Dy₂PdGeO₆ [P2₁/c] by r2SCAN -> formation enthalpy -2.6 eV per atom